First-principles data

rhombohedral NbSi₃C₄ (R3m) by DFT-PBEsol => volume per atom 11.3 Å3/atom
Ga4Al2N5As (Cm) by DFT (r2SCAN) => volume per atom 12.7 Å3/atom